Calculated properties

We ran PET-MAD-S 1.6 (machine-learned potential) on a vanadium substitutional on Ta in TaNbO$_{5}$ in P2/m, #10 (1/4 substitution) and found that its substitution energy E$_{sub}$ is 2.72 eV.
We ran SevenNet-0 (machine-learned potential) on a F substitutional on O (site 2 of 4) in K$_{3}$Ta$_{2}$NbO$_{9}$ in P4/mmm, #123 (1/36 substitution) and found that its substitution energy E$_{sub}$ is -0.80 eV.
We ran MACE-MPA-0 (machine-learned potential) on an Au substitutional on Zn (site 2 of 2) in Cd$_{4}$Zn$_{2}$SSe$_{5}$ in P3m1, #156 (1/6 substitution) and found that its substitution energy E$_{sub}$ is 1.67 eV.
When a Cu substitutional on Zr in ZrHg$_{3}$ in Pm$\bar{3}$m, #221 (1/8 substitution) is calculated with PBEsol, the substitution energy E$_{sub}$ is 1.85 eV.